Formula, Symmetry, System, Theory, Remark, Result, measured
AmSb, R-3m, "Pb substituting for Sb, 1 in 14", GGA-PBEsol, doubtful, density of states within about 0.4 eV of the Fermi energy 2.263 states/eV per atom, -
TaW2SnS8, Imm2, "neutral Li interstitial, 24-atom cell", r2SCAN+rVV10, "doubtful: the cells may differ in a second way, such as a distortion that only some of them made, so their differences needn't come from the stated change", density of states within about 0.4 eV of the Fermi energy 0.218 states/eV per atom, -
Sc2SeTe, #160, "P-for-Te substitution (P(Te)), substituted fraction x = 1/7", r2SCAN+SOC, -, density of states within about 0.4 eV of the Fermi energy 0.404 states/eV per atom, -
Ca2Au3InGa4, P-4m2, "Cd substituting for Ga (site 1 of 3), 25% Cd", r²SCAN, -, density of states within about 0.4 eV of the Fermi energy 0.395 states/eV per atom, -
fct CoPt, -, "As-for-Pt substitution (As(Pt)), substituted fraction x = 1/16", SOGGA11, -, density of states within about 0.4 eV of the Fermi energy 1.301 states/eV per atom; DOS spin polarization near EF -61.18 %; total spin moment ms of the cell 34.58 Bohr magnetons; maximum site-projected spin moment 1.892 Bohr magnetons, -
CsCl-type AlIr, -, "Mo-for-Ir substitution (Mo(Ir)), doped with 25% molybdenum", HSE, -, density of states within about 0.4 eV of the Fermi energy 0.518 states/eV per atom, -
A15 Mo3Si, Pm-3n, "Ca substituting for Mo, 1 in 24", HSE, -, density of states within about 0.4 eV of the Fermi energy 0.384 states/eV per atom, -
Sc5BiSe4, Immm, "neutral Sc vacancy (site 2 of 3), 30-atom cell", r2SCAN+SOC, -, density of states within about 0.4 eV of the Fermi energy 0.512 states/eV per atom, -
"iron(II,III) oxide", #38, -, v2-sregTM, -, density of states within about 0.4 eV of the Fermi energy 0.394 states/eV per atom; maximum site-projected spin moment 3.722 Bohr magnetons, "Fe3O4 (Fd-3m): ordered moment = 3.7 μB (powder, for Fe, 298 K, B (octahedral) site, room temperature uncertain)"
intermetallic CaZn2Al2, #139, "neutral Ca-on-Al antisite defect (Ca(Al)), 25 atoms per supercell", r²SCAN, -, density of states within about 0.4 eV of the Fermi energy 0.346 states/eV per atom, -
SSc2Si, #63, "neutral Sc-site vacancy (V(Sc)) (7-fold site), 32 atoms per supercell", r2SCAN+rVV10, -, density of states within about 0.4 eV of the Fermi energy 0.458 states/eV per atom, -
NbS2Se6W3, #44, "Al-for-W substitution (Al(W)) (next to 6 Se), substituted fraction x = 1/6", SG4, -, density of states within about 0.4 eV of the Fermi energy 0.528 states/eV per atom, -
intermetallic Co4Pd4PtNi4, #87, -, r²SCAN, -, density of states within about 0.4 eV of the Fermi energy 0.899 states/eV per atom; DOS spin polarization near EF -70.38 %; maximum site-projected spin moment 2.097 Bohr magnetons, -
intermetallic Ag3Zn2Al6, #166, "Mg-for-Zn substitution (Mg(Zn)), substituted fraction x = 1/8", r²SCAN, -, density of states within about 0.4 eV of the Fermi energy 0.312 states/eV per atom, -
strontium lanthanum cobalt hydride (SrLaCoH6), #216, "Pd-for-Co substitution (Pd(Co)), substituted fraction x = 1/8", LDA, -, density of states within about 0.4 eV of the Fermi energy 0.365 states/eV per atom; DOS spin polarization near EF 0.73 %; total spin moment ms of the cell 1.097 Bohr magnetons; maximum site-projected spin moment 0.413 Bohr magnetons, -
intermetallic Mn2Fe3Pt3Ni8, #6, -, GGA-PBEsol, -, density of states within about 0.4 eV of the Fermi energy 0.992 states/eV per atom; DOS spin polarization near EF -19.26 %; maximum site-projected spin moment 3.327 Bohr magnetons, -